DFT results

When a neutral vacancy on the Ti sublattice (site 2 of 3) in rhombohedral Ti5C3P2 [R-3m, #166] (40-atom supercell, elemental reference states) is calculated with PET-OMat-S (machine-learned potential), the E_f is 5.27 eV.
We ran r2SCAN meta-GGA on a (1 0 0)-oriented surface of orthorhombic Sn2InPd3 [Cmcm, #63] (12.2 Å thick) and found that its γ_surf is 1.09 J/m^2.
When the (110) surface of Ti2Fe [I4/mmm] (12.5 Å film) is calculated with HSE12, the WF is 4.22 eV.
When a sheet of InGa2Te3 [Cm] (1 layer) is calculated with r2SCAN+rVV10, the cleavage energy is 0.25 J/m^2.
When a substitutional P impurity at the Se site in rhombohedral La2Se3 [R-3c, #167] (16.7% P-doped) is calculated with DD-RSH-CAM, the calculated E_gap (HOMO-LUMO) is 1.409 eV, the total spin magnetic moment of the cell is 1 Bohr magnetons and the largest local spin magnetic moment μ_spin is 0.332 Bohr magnetons.
We ran MACE-MPA-0 (machine-learned potential) on a substitutional Al impurity at the Sn site (site 1 of 2) in trigonal SnPbMgS3 [P3m1, #156] (substituted fraction x = 1/8) and found that its substitution energy is -0.74 eV.
When the (110) surface of Co4AgAl5 [P4/mmm] (6.0 Å film) is calculated with HISS, the WF is 4.63 eV.
We ran r2SCAN meta-GGA on a (11-20)-oriented surface of trigonal IrBaSbO6 [P312, #149] (10.6 Å thick) and found that its γ_surf is 0.94 J/m^2.
When a substitutional Ru impurity at the Ta site in M'-TaYO4 (substituted fraction x = 1/4) is calculated with DD-RSH-CAM (remark: doubtful: differences from other cells or methods may come from unequal k-meshes, smearings or other settings), the largest local spin magnetic moment μ_spin is 1.849 Bohr magnetons.
We ran HSE06 hybrid DFT on Cu2Si [P-62m] and found that its near-Fermi-level density of states (DOS, window half-width ≈ 0.2 eV) is 0.197 states/eV per atom.
We ran r2SCAN+rVV10 on a substitutional Ga impurity at the Ta site (site 2 of 2) in 4H(b)-TaSe2 (substituted fraction x = 1/12) and found that its unit-cell parameter a is 3.487 Å, its lattice constant c is 25.29 Å, its mean distance between the dopant and its 6 nearest neighbours is 2.656 Å and its change in average atomic volume is 1.069 %.
When monoclinic NbHf4CN4 [Cm, #8] is calculated with DFT (PBEsol), the near-Fermi-level density of states (DOS, window half-width ≈ 0.4 eV) is 0.320 states/eV per atom.
We ran SG4 on a substitutional Rb impurity at the K site (next to 6 Bi and 8 K) in rhombohedral Bi2AuK5 [R-3m, #166] (substituted fraction x = 1/20) and found that its substitution energy is 0.00 eV.
When neutral C in an interstitial position in monoclinic Sn2Pt7Ba3 [C2/m, #12] (supercell of 36 atoms) is calculated with DFT (PBEsol), the near-Fermi-level density of states (DOS, window half-width ≈ 0.4 eV) is 0.394 states/eV per atom.
When a (11-20)-oriented surface of rhombohedral Ni5Fe3 [R3m, #160] (6.2 Å thick) is calculated with DFT (PBEsol), the γ_surf is 2.65 J/m^2.
When a (1 1 0)-oriented surface of tetragonal CuAu [I41/amd, #141] (12.0 Å thick) is calculated with HSE06 hybrid DFT, the WF is 4.60 eV.
We ran r2SCAN+D3(BJ) on a substitutional vanadium impurity at the Ta site in orthorhombic WTaS4 [Pmmn, #59] (substituted fraction x = 1/4) and found that its substitution energy is 0.70 eV.
We ran DFT (PBEsol) on a substitutional Ag impurity at the Zn site (12-fold site) in tetragonal Zn6BaSi2 [P4/mmm, #123] (substituted fraction x = 1/24) and found that its substitution energy is -0.49 eV.
When I substituting for Se (site 2 of 2) in ZrSe2 [P63/mmc] (1 in 24) is calculated with HSE06+D3(BJ) (remark: doubtful: it includes the strain energy of another functional's geometry), the substitution energy is -0.10 eV.
When a (11-20)-oriented surface of hexagonal NiRu2Mo3 [P-6m2, #187] (5.4 Å thick) is calculated with r2SCAN meta-GGA, the near-Fermi-level density of states (DOS, window half-width ≈ 0.2 eV) is 1.079 states/eV per atom.
When a (10-10)-oriented surface of hexagonal Rh3W [P63/mmc, #194] (14.1 Å thick) is calculated with r2SCAN+SOC (remark: doubtful: it includes the strain energy of another functional's geometry), the γ_surf is 2.60 J/m^2.
When a (0 1 0)-oriented surface of orthorhombic PtRu6Ta5 [Immm, #71] (10.2 Å thick) is calculated with r2SCAN+SOC, the WF is 4.05 eV.
When a (0 0 1)-oriented surface of monoclinic Au2Ca5 [C2/c, #15] (11.4 Å thick) is calculated with HSE12s, the calculated electronic band gap is 0.00 eV.
We ran r2SCAN meta-GGA on Ca3MgAg2Tl6Al3 [F222] and found that its E_form is -0.13 eV/atom.
When triclinic In4P3Sb [P1, #1] is calculated with r2SCAN meta-GGA, the unit-cell parameter a is 4.279 Å, the b is 7.428 Å and the lattice constant c is 14.69 Å.
When a (0 0 1)-oriented surface of tetragonal VOF [P41212, #92] (6.1 Å thick) is calculated with DFT (PBEsol), the largest local spin magnetic moment μ_spin is 1.676 Bohr magnetons.
We ran DFT-LDA on orthorhombic Ag3SiTe4 [Pmn21, #31] and found that its calculated electronic band gap is 0.00 eV.
When Fr3Cu2AgSb2 [C2/m] is calculated with r2SCAN+SOC, the hole conductivity effective mass (directional harmonic mean) is 0.839 m₀.
When tetragonal Mg4SeSTe2 [I-4, #82] is calculated with r2SCAN meta-GGA, the E_form is -1.29 eV/atom.
When orthorhombic Pt5Ti5Ge2Si3 [Imm2, #44] is calculated with HSE06 hybrid DFT, the calculated width of the largest electronic gap close to EF is 1.671 eV and the calculated E_gap (HOMO-LUMO) is 1.671 eV.
When trigonal MoSnZrSe6 [P-31c, #163] is calculated with rev-vdW-DF2, the E_form is -0.63 eV/atom.
We ran HSE06 hybrid DFT on a substitutional W impurity at the Zn site (site 2 of 3) in monoclinic Mo2Zn3O9 [P21/m, #11] (substituted fraction x = 1/6) and found that its calculated width of the largest electronic gap close to EF is 2.253 eV, its calculated E_gap (HOMO-LUMO) is 0.978 eV, its total spin magnetic moment of the cell is 3.999 Bohr magnetons and its largest local spin magnetic moment μ_spin is 1.815 Bohr magnetons.